First-principles data

1. monoclinic PdF₅ in C2/c: rev-vdW-DF2 volume per atom 12 A^3/atom
2. tetragonal NbPd₆Cu in P4/mmm, Co on the Cu site (CoCu), 1-in-4 replacement: DFT (r2SCAN) electronic DOS in a window of about ±0.4 eV centered on the Fermi energy 0.691 states/eV per atom, degree of spin polarisation around EF -6.33 %, net magnetic moment of the simulation cell (spin only) 2.911 Bohr magnetons, maximum spin magnetic moment on a single atom 2.358 Bohr magnetons
3. tetragonal In₃BiTe₄ in I4/mmm, neutral antisite Bi on the Te sublattice (BiTe) (next to 1 Bi and 5 In), pure-element reservoirs, 32-atom supercell: SG4 (remark: doubtful: it includes the strain energy of another functional's geometry) defect formation enthalpy ΔHf 0.5 eV
4. monoclinic TaAu₅ in C2/m: PET-OMAD-S (machine-learned potential) formation energy per atom 0.0 eV per atom
5. trigonal TiPt₃Se₈ in P3̄m1: HSE06+D3(BJ) electronic DOS in a window of about ±0.4 eV centered on the Fermi energy 0.133 states/eV per atom
6. B2PSb in R3m, neutral Sb vacancy (site 1 of 2), 32-atom cell, from the pure elements: DFT-PBEsol defect formation enthalpy ΔHf 4.1 eV
7. monoclinic ZrTaIr₂Si₂ in P2₁/m, Mo on the Ta site (MoTa), 1-in-4 replacement: DFT-PBEsol electronic DOS in a window of about ±0.4 eV centered on the Fermi energy 0.474 states/eV per atom
8. Li2MnBr2Cl2 in Pmm2: DFT (r2SCAN) a-axis lattice constant 3.765 Å, b-axis length 10.75 Å, c-axis length 7.548 Å, ρ_calc 3.256 g/cm3, nearest-neighbor distance averaged over all atoms 2.594 Å, average distance d_avg from Li to the 6 nearest atoms 2.676 Å
9. orthorhombic Ag₄Al₃ in Immm, (100)-oriented surface, 7.6 Å thick: EAM (force field) surface energy per unit area 1.1 J/m^2
10. orthorhombic Hf₂ZrCoCu₂Al₃ in Amm2, (010)-oriented surface, 11.1 Å thick: DFT-PBEsol electronic DOS in a window of about ±0.2 eV centered on the Fermi energy 0.722 states/eV per atom
11. orthorhombic SnSi₅ in Cmc2₁, neutral Li at an interstitial site (Liᵢ), 36 atoms/cell: DFT (r2SCAN) electronic DOS in a window of about ±0.4 eV centered on the Fermi energy 0.165 states/eV per atom
12. ZrZnGa2 in P4/mmm: DFT-PBEsol electronic DOS in a window of about ±0.4 eV centered on the Fermi energy 0.254 states/eV per atom, polycrystalline shear modulus in the Voigt-Reuss-Hill approximation 76.41 GPa, polycrystalline Young's modulus (Hill) 187.9 GPa, C11 212.5 GPa, C12 64.06 GPa, C13 65.64 GPa
13. orthorhombic Sr₃Mg₂Au₃Sn in Amm2: PET-OMAD-S (machine-learned potential) formation energy per atom -0.6 eV per atom
14. monoclinic RuCuAl₆ in P2/m, neutral missing Cu atom (VCu), pure-element reservoirs, 32-atom supercell: DFT-PBEsol defect formation enthalpy ΔHf 0.8 eV
15. Ca2Ni in Cmcm, (001) surface, 6.0 Å film: MACE-MPA-0 (machine-learned potential) surface energy per unit area 0.5 J/m^2
16. orthorhombic UBC in Cmcm, (100)-oriented surface, 3.6 Å thick: hybrid DFT (HSE06) electronic DOS in a window of about ±0.2 eV centered on the Fermi energy 0.366 states/eV per atom
17. rhombohedral Be₁₇Ta₂ in R3̄m, neutral antisite Be on the Ta sublattice (BeTa), 38-atom host supercell, Ta-rich regime: DFT-PBEsol defect formation enthalpy ΔHf 2.7 eV
18. VPt3 in P63/mmc, (0001) surface, 4.5 Å film: DFT (r2SCAN) electronic DOS in a window of about ±0.2 eV centered on the Fermi energy 1.175 states/eV per atom, degree of spin polarisation around EF 15.88 %, maximum spin magnetic moment on a single atom 1.623 Bohr magnetons
19. monoclinic InGaAl₂P₂Sb₂ in Cm, (010)-oriented surface, 10.4 Å thick: DFT-PBEsol ionization potential (IP) 4.7 eV
20. orthorhombic Ti₂NbCo₂Al₃ in Pmm2, neutral antisite Nb on the Al sublattice (NbAl) (next to 4 Al, 2 Nb and 6 Ti), 32 atoms/cell: DFT-PBEsol electronic DOS in a window of about ±0.4 eV centered on the Fermi energy 0.935 states/eV per atom, degree of spin polarisation around EF 3.64 %, net magnetic moment of the simulation cell (spin only) 3 Bohr magnetons, maximum spin magnetic moment on a single atom 0.436 Bohr magnetons
21. trigonal In₃N₂As in P3m1, Sn on the As site (SnAs) (site 2 of 2), 1-in-6 replacement: DFT (r2SCAN) (remark: doubtful) net magnetic moment of the simulation cell (spin only) 0.125 Bohr magnetons, maximum spin magnetic moment on a single atom 0.028 Bohr magnetons
22. Ti2NbGe6 in C222, (001) surface, 6.7 Å film: vdW-DF2 (remark: doubtful: it includes the strain energy of another functional's geometry) surface energy per unit area 1.0 J/m^2
23. tetragonal KTlSe₂ in I4/mcm, neutral missing K atom (VK), pure-element reservoirs, 32-atom supercell: DFT-PBEsol defect formation enthalpy ΔHf 3.1 eV
24. Pd8Au in I4/mmm, (100) surface, 12.4 Å film: WC (remark: doubtful) electronic DOS in a window of about ±0.2 eV centered on the Fermi energy 2.159 states/eV per atom